{"formula": "β-Ag2CdI4 (101) surface", "sg": "I-42m, tetragonal", "case": "17.0 Å thick", "xc": "HISS", "ionization potential [eV]": 7.1}
{"formula": "In3AlP2Sb2", "sg": "Pm", "case": "Cd substituting for In (site 3 of 3), 1 in 12", "xc": "LDA", "calculated gap between filled and empty levels [eV]": 0.000}
{"formula": "Ag5Al", "sg": "P4/mmm, tetragonal", "case": "neutral Vac_Ag (site 3 of 3), 24 atoms per supercell", "xc": "AM05", "density of states within about 0.4 eV of the Fermi level [states/eV per atom]": 0.297}
{"formula": "Zn4Si4Bi6SbP", "sg": "P1", "xc": "PET-OMat-S+D3(BJ) (machine-learned potential)", "transverse speed of sound in a polycrystal [km/s]": 1.875, "elastic Debye temperature [K]": 204.5}
{"formula": "MgZrGa2", "sg": "P4/mmm, tetragonal", "case": "Zn_Ga, substitution level 1/16", "xc": "HSE12s", "density of states within about 0.4 eV of the Fermi level [states/eV per atom]": 0.260}
{"formula": "PdSe2", "sg": "Pa-3", "case": "Cd substituting for Pd, 1 in 8", "xc": "r2SCAN", "lattice constant a [Å]": 6.296, "mean distance from the doped site to its 6 nearest neighbours [Å]": 2.806, "change in volume per atom [%]": 2.881}
{"formula": "Ag6InSb", "sg": "P4/mmm, tetragonal", "case": "neutral Vac_Sb, 32-atom cell, μ_i = μ_i(pure element)", "xc": "rVV10", "remark": "doubtful: it includes the strain energy of another functional's geometry", "formation energy [eV]": 0.3}
{"formula": "Mg3RhAg", "sg": "C2/c, monoclinic", "case": "Cd_Mg (next to 2 Ag, 9 Mg and 3 Rh), substitution level 1/18", "xc": "PET-OMat-S (machine-learned potential)", "substitution energy [eV]": 0.2}
{"formula": "Co2NiCu (11-20) surface", "sg": "P3m1, trigonal", "case": "4.9 Å thick", "xc": "r2SCAN", "work function [eV]": 4.4}
{"formula": "Mg2Cd3S2Se3 (010) surface", "sg": "Cm, monoclinic", "case": "8.4 Å thick", "xc": "r2SCAN+SOC", "remark": "doubtful: it includes the strain energy of another functional's geometry", "surface energy [J/m²]": 0.5}
{"formula": "spinel Mg2SiO4", "case": "Ir_Si, substitution level 1/4", "xc": "HSE06", "calculated gap between filled and empty levels [eV]": 1.879, "net spin moment of the cell [μB]": 1, "largest spin moment on one atom [μB]": 0.514}
{"formula": "half-Heusler ErAuSn", "sg": "F-43m, cubic", "case": "neutral Vac_Er, 24 atoms per supercell", "xc": "r2SCAN", "density of states within about 0.4 eV of the Fermi level [states/eV per atom]": 1.408, "spin polarisation near the Fermi level [%]": -71.79, "net spin moment of the cell [μB]": 20.93, "largest spin moment on one atom [μB]": 2.852}